[PBE0] MgCN₂ (Pnma, orthorhombic), S-for-N substitution (site 2 of 2), 1-in-16 replacement: theoretical widest band gap in the vicinity of the Fermi level = 3.144 eV, theoretical HOMO-LUMO gap = 3.144 eV, net magnetic moment of the simulation cell (spin only) = 1 μB, largest on-site spin moment = 0.159 μB
[B1WC] CaHe2ZrF6 (Fm-3m): theoretical widest band gap in the vicinity of the Fermi level = 8.886 eV, theoretical HOMO-LUMO gap = 8.886 eV
[DSH] ilmenite-type ZnGeO3 (R-3), Pt substituting for Zn, 1 in 8: theoretical widest band gap in the vicinity of the Fermi level = 3.533 eV, theoretical HOMO-LUMO gap = 3.533 eV, net magnetic moment of the simulation cell (spin only) = 2 μB, largest on-site spin moment = 1.411 μB
[LC-ωPBE] γ-Ge₃N₄, Cl-for-N substitution, x_Cl = 6.25% (remark: doubtful): theoretical widest band gap in the vicinity of the Fermi level = 5.794 eV
[DFT-HSE06] NaBa₄CuC₂O₁₀ (I-42m, tetragonal), neutral interstitial Ba, simulation box of 36 atoms: theoretical widest band gap in the vicinity of the Fermi level = 2.185 eV, theoretical HOMO-LUMO gap = 2.185 eV
[r2SCAN+rVV10] zinc-blende ZnSe (F-43m), Ni substituting for Zn, 6.25% Ni (remark: doubtful: the run may have ended in a false, metastable or unconverged electronic or spin state): theoretical widest band gap in the vicinity of the Fermi level = 1.027 eV, theoretical HOMO-LUMO gap = 0.000 eV; vs measured: undoped ZnSe (sphalerite, F-43m): band gap = 2.58 eV (at Γ)
[DFT-HSE06] M-type GdTaO4 (C2/c), Re substituting for Ta, 25% Re (remark: doubtful): theoretical widest band gap in the vicinity of the Fermi level = 2.344 eV
[DFT-PBEsol] Mg3HgZn2S6 (Cm), Au substituting for Mg (site 2 of 3), 1 in 9: theoretical widest band gap in the vicinity of the Fermi level = 1.381 eV, theoretical HOMO-LUMO gap = 0.000 eV